Cd$_2$GeSiAsP$_3$ (P1, triclinic) by PBEsol -> polycrystalline longitudinal elastic wave velocity v$_l$ 5.147 km/s, S-wave velocity of the polycrystalline material 2.804 km/s, Debye temperature (elastic) 331.5 K
intermetallic CaIrSn (P4/nmm, tetragonal) by r²SCAN (remark: without LO-TO splitting) -> top zone-centre optical mode 207 cm^-1
RbNa$_2$F$_3$ (rubidium sodium fluoride) (Immm, orthorhombic) by PBEsol -> static ε$_r$ 7
Zr5Co (P4/mmm), +1.5% shear strain between [100] and [001] by PBEsol -> density of electronic states g(E) within roughly 0.2 eV on either side of the Fermi level 1.087 states/eV per atom, strain energy 0.660 meV/atom, shear stress 0.704 GPa
InAl$_2$P$_2$As (I$\bar{4}$m2, tetragonal) by HSE06 -> calculated E$_g$^dir 2.512 eV
intermetallic HfAu$_5$Al$_4$ (P4/mmm, tetragonal), in the unit cell of HfIr$_5$Al$_4$ by HSE06 -> calculated band-gap energy 0.0 eV
Au2TlBiCl6 (R-3) by MACE-MPA-0 (machine-learned potential) -> highest zone-center phonon frequency of the computed cell 256.3 cm^-1
Sc$_2$Pt$_4$Cu$_2$B (scandium platinum copper boride) (I4/mmm, tetragonal) by HSE06 -> calculated band-gap energy 0.0 eV
hafnon (hafnium(IV) silicate) by SCAN0 -> calculated E$_g$^dir 8.658 eV
tetragonal Ge$_{2}$IrNi$_{2}$Pd (P4mm) by r²SCAN -> density of electronic states g(E) within roughly 0.2 eV on either side of the Fermi level 0.403 states/eV per atom, direction-averaged Drude plasma frequency 3.560 eV, in-plane Drude plasma frequency 3.727 eV, unscreened plasma frequency along c 3.202 eV, ρ$_{0λ}$ averaged over transport directions 17.08 10⁻¹⁶ Ω m², basal-plane resistivity scaling figure of merit (ρ$_{0λ}$) 16.02 10⁻¹⁶ Ω m²
cesium iridium sulfide CsIrS2 (#166) by WC -> harmonic average of the effective mass of holes over crystal directions 0.729 m0
intermetallic BaSr$_2$CaPt (P4/mmm, tetragonal) by PBEsol -> formation energy per atom -0.4 eV per atom